DFT results

gas-phase dissociative ionization e⁻ + HfEtCl → HfEt + Cl⁺ + 2 e⁻ by B2GP-PLYP-D3(BJ)//ωB97X-D3(BJ) (remark: not checked against measurements; the spin-orbit correction may lower a closed shell slightly too much) -> reaction threshold energy from thermochemistry at 0 K 18.19 eV
gas-phase NH3⁺ formation via e⁻ + SiCl2(NH3) → SiCl2 + NH3⁺ + 2e⁻ by B2GP-PLYP-D3(BJ)//ωB97X-D3(BJ) (remark: not checked against measurements) -> reaction threshold energy from thermochemistry at 0 K 10.91 eV